Formula & Symmetry & Theory & ΔE_hull [meV per atom] & ρ [g/cm^3] \\
\hline
CuMgSi2O6 & C2/c & r2SCAN+U & 47 & 3.87 \\